1. ErMo(CN)8·4H2O in P4/nmm: r²SCAN+rVV10 shifted to the HSE06 gap refractive index at 589 nm (across c) 1.77, refractive index at 589 nm (along c) 1.73
2. Sc2Se2S in Immm: r²SCAN gap slope with pressure -57.8 meV/GPa, theoretical gap slope with log volume 3.10 eV, theoretical least direct gap slope with log volume 0.06 eV, hydrostatic bulk modulus 53.7 GPa
3. CuMg14VO16 in Pmmm: r²SCAN+U volume 9.4 Å³ per atom
4. La2MgGa7 in P-4m2: r²SCAN formation energy -0.56 eV per atom